First-principles data

We ran DFT-PBEsol on ZnCd2Ge3As6 (C2) and found that its bulk modulus is 62 GPa. When Be2Pb2BiSb3 (C2) is calculated with MACE-MPA-0 (machine-learned potential), the bulk modulus is 49 GPa. We ran PET-OMat-S (machine-learned potential) on ordered K2Se0.5Te0.5 (R-3m, #166) and found that its bulk modulus is 14 GPa. When BaNiBiO6 (P312, #149) is calculated with DFT-PBEsol, the bulk modulus is 87 GPa. We ran PET-OMAD-S (machine-learned potential) on BaCa2Bi2 (P-3m1, #164) and found that its bulk modulus is 27 GPa. We ran PET-OMat-S (machine-learned potential) on Mn3Co4Si (I4/mmm, #139) and found that its bulk modulus is 212 GPa. When Ni5Ge (Cmmm, #65) is calculated with DFT-PBEsol, the bulk modulus is 222 GPa. When Y4FeRuNi2 (I4/mmm) is calculated with DFT-PBEsol, the bulk modulus is 103 GPa. We ran DFT-r2SCAN on Hf2MoCu (Fm-3m, #225) and found that its bulk modulus is 157 GPa. When CoFeB2 (Amm2) is calculated with MACE-MPA-0 (machine-learned potential), the bulk modulus is 245 GPa. When Ti4NbCo3 (P4/mmm, #123) is calculated with PET-OMat-S (machine-learned potential), the bulk modulus is 150 GPa. We ran DFT-r2SCAN on VAu2 (Immm, #71) (remark: not the ground state; doubtful: it relaxed to a cell whose proportions differ from the given one's by over 8%) and found that its bulk modulus is 139 GPa. We ran SevenNet-l3i5 (machine-learned potential) on IrNi5 (Cmmm, #65) and found that its bulk modulus is 243 GPa. When BaCa3Be2N4 (Amm2, #38) is calculated with PET-OMAD-S (machine-learned potential), the bulk modulus is 77 GPa. When YIrNiP2 (I-4m2, #119) is calculated with MACE-MPA-0 (machine-learned potential), the bulk modulus is 137 GPa. We ran DFT-PBEsol on SrAg2Se2 (I4/mmm, #139) and found that its bulk modulus is 61 GPa. When V3Re (Fm-3m) is calculated with DFT-PBEsol, the bulk modulus is 256 GPa. When LaPtCuGa (R3m) is calculated with MACE-MPA-0 (machine-learned potential), the bulk modulus is 67 GPa. We ran DFT-PBEsol on CuGe2Bi3 (Imm2, #44) and found that its bulk modulus is 48 GPa. We ran SevenNet-l3i5 (machine-learned potential) on CaPbO2S (P4mm, #99) and found that its bulk modulus is 53 GPa. We ran PET-OMat-S (machine-learned potential) on WNi3 (I4/mmm) and found that its bulk modulus is 241 GPa. When NiCu2Si (I-4m2, #119) is calculated with DFT-r2SCAN, the bulk modulus is 191 GPa. We ran DFT-PBEsol on Ba2Ag2AsBi (P-6m2, #187) and found that its bulk modulus is 45 GPa. We ran HSE06+D3(BJ) on NaTaOCl4 (C2, #5) and found that its bulk modulus is 25 GPa.